ferroelectric orthorhombic hafnium oxide, lutetium substituting for hafnium, spin-polarized, total moment 1 μB at charge state 0 and 0 μB at charge state -1 / r²SCAN + one-dimensional multiphonon theory with HSE06 coupling (remark: the same atoms are lower as another defect; from an extrapolated curve; near or past the s-wave limit, so it only shows fast capture; such values missed their lab check badly, and real capture can be far faster) / direct multiphonon-emission cross section for valence-band hole capture at 300 K, q = -1: 8.7e-16 cm²
hexagonal lanthanum oxide in P3̄m1, #164, hydrogen interstitial defect, spin-polarized, total moment 0 μB at charge state +1 and 1 μB at charge state 0 / DD-r²SCAN + one-dimensional multiphonon theory with HSE06 coupling (remark: one charge is never the lowest (negative U); from an extrapolated curve; near or past the s-wave limit, so it only shows fast capture; such values missed their lab check badly, and real capture can be far faster) / direct nonradiative multiphonon electron capture cross section at T = 300 K, initial charge state +1: 3.2e-13 cm²
β-silicon nitride in P6₃/m, #176, nitrogen-on-silicon antisite, spin-polarized, total moment 1 μB at charge state -2 and 0 μB at charge state -3 / HSE06 + one-dimensional multiphonon theory (remark: the carrier changes its orbital on the way; the repulsion is overstated; such values missed their lab check badly, and real capture can be far faster) / direct nonradiative multiphonon electron capture cross section at T = 300 K, initial charge state -2: 2.2e-19 cm² / direct nonradiative multiphonon electron capture cross section at T = 150 K, initial charge state -2: 7e-21 cm² / direct nonradiative multiphonon electron capture cross section at T = 450 K, initial charge state -2: 1.1e-18 cm² / direct multiphonon rate coefficient for electron capture at T = 300 K into the defect with initial charge q = -2: 3.1e-12 cm³/s / apparent activation energy for thermally activated electron capture, from σ_n(T) near 300 K, capture at charge -2: 0.11 eV
4H-silicon carbide in P6₃mc, #186, rhodium substituting for silicon, at the h site of Si, total magnetic moment 2 μ_B for q = -1 and 3 μ_B for q = -2 / HISS + one-dimensional multiphonon theory with HSE06 coupling (remark: such values missed their lab check badly, and real capture can be far faster) / direct nonradiative multiphonon electron capture cross section at T = 300 K, initial charge state -1: 5.3e-18 cm²
zinc oxide, nitrogen interstitial defect, spin-polarized, total moment 2 μB at charge state +1 and 1 μB at charge state 0 / r²SCAN + one-dimensional multiphonon theory with HSE06 coupling (remark: from an extrapolated curve; such values missed their lab check badly, and real capture can be far faster) / direct multiphonon-emission cross section for valence-band hole capture at 300 K, q = 0: 1.6e-16 cm²
silicon, zinc–bismuth complex (Zn_Si–Bi_Si), spin-polarized, total moment 1 μB at charge state 0 and 0 μB at charge state -1 / HISS + one-dimensional multiphonon theory with HSE06 coupling (remark: the carrier changes its orbital on the way; from an extrapolated curve; other routes probably dominate; such values missed their lab check badly, and real capture can be far faster) / direct nonradiative multiphonon electron capture cross section at T = 300 K, initial charge state 0: 3.8e-24 cm²
corundum (alumina), chromium substituting for aluminum, spin-polarized, total moment 3 μB at charge state 0 and 4 μB at charge state -1 / DD-r²SCAN + one-dimensional multiphonon theory with HSE06 coupling (remark: from an extrapolated curve; such values missed their lab check badly, and real capture can be far faster) / direct nonradiative multiphonon electron capture cross section at T = 300 K, initial charge state 0: 1.7e-18 cm²
wurtzite GaN in P63mc, Cd on Ga's site next to a vacancy of N, net spin 1 μB at charge +1 and 0 μB at charge 0 / HISS + one-dimensional multiphonon theory with HSE06 coupling (remark: one charge is never the lowest (negative U); from an extrapolated curve; such values missed their lab check badly, and real capture can be far faster) / direct multiphonon-emission cross section for valence-band hole capture at 300 K, q = 0: 4.9e-16 cm²
α-quartz silica in P3₂21, #154, boron substituting for silicon, net spin moment: 2 μB for charge +1, 1 μB for charge 0, metastable defect configuration for charge +1 / HSE06 + one-dimensional multiphonon theory (remark: the same atoms are lower as another defect; the carrier changes its orbital on the way; from an extrapolated curve; near or past the s-wave limit, so it only shows fast capture; such values missed their lab check badly, and real capture can be far faster) / direct multiphonon-emission cross section for valence-band hole capture at 300 K, q = 0: 1.8e-19 cm² / direct multiphonon-emission cross section for valence-band hole capture at 150 K, q = 0: 7.6e-23 cm² / direct multiphonon-emission cross section for valence-band hole capture at 450 K, q = 0: 3.5e-18 cm² / hole trapping coefficient at 300 K via direct multiphonon emission, trap charge state 0 prior to capture: 1e-12 cm³/s / activation energy of the hole capture cross section near 300 K for charge state 0: 0.22 eV
zinc-blende SiGe, cobalt substituting for silicon, ordered alloy, total magnetic moment 2 μB for q = -1 and 3 μB for q = -2 / r²SCAN + one-dimensional multiphonon theory with HSE06 coupling (remark: other routes probably dominate; such values missed their lab check badly, and real capture can be far faster) / direct nonradiative multiphonon electron capture cross section at T = 300 K, initial charge state -1: 1.2e-17 cm²
monoclinic zirconia, rhenium substituting for zirconium, spin-polarized, total moment 2 μB at charge state +1 and 3 μB at charge state 0 / HISS + one-dimensional multiphonon theory with HSE06 coupling (remark: a lower electronic state was found; other routes probably dominate; near or past the s-wave limit, so it only shows fast capture; depends on where the coupling is taken; such values missed their lab check badly, and real capture can be far faster) / direct nonradiative multiphonon electron capture cross section at T = 300 K, initial charge state +1: 4.7e-16 cm²
monoclinic IGZO in P2/m, #10, vacancy–lithium complex (V_In–Li_Zn), cation-ordered structure, In site coordinated by 6 O, average distance 2.19 Å, total magnetic moment 2 μB for q = -2 and 1 μB for q = -3 / r²SCAN + one-dimensional multiphonon theory with HSE06 coupling (remark: one charge is never the lowest (negative U); the pair isn't bound at some charges; from an extrapolated curve; such values missed their lab check badly, and real capture can be far faster) / direct nonradiative multiphonon electron capture cross section at T = 300 K, initial charge state -2: 2.8e-20 cm²
β-gallium oxide in C2/m, #12, platinum substituting for gallium, Ga site type: 6 × O at mean 2.00 Å, spin polarization 0 μB at q = +1 and 1 μB at q = 0 / HISS + one-dimensional multiphonon theory with HSE06 coupling (remark: other routes probably dominate; such values missed their lab check badly, and real capture can be far faster) / direct nonradiative multiphonon electron capture cross section at T = 300 K, initial charge state +1: 1.9e-16 cm²
germanium, hydrogen–vacancy complex (Hᵢ–V_Ge), spin-polarized, total moment 0 μB at charge state -1 and 1 μB at charge state -2 / HISS + one-dimensional multiphonon theory with HSE06 coupling (remark: the spin is unsure; other routes probably dominate; such values missed their lab check badly, and real capture can be far faster) / direct nonradiative multiphonon electron capture cross section at T = 300 K, initial charge state -1: 1.4e-20 cm²